First-principles data

PBEsol run on Co_2 on Si(111):CH3, one CH3 per outermost Si atom, lowest-energy geometry found, no chemical reaction with the support (remark: the same calculation in r2SCAN+rVV10 missed its lab check; may include a change of the surface itself; an atom lies within the surface; a much lower form may have been missed; the flat form isn't level) finished: formation energy per atom with respect to bulk metal = 0.95 eV, binding energy per atom relative to free atoms (positive = bound) = 4.87 eV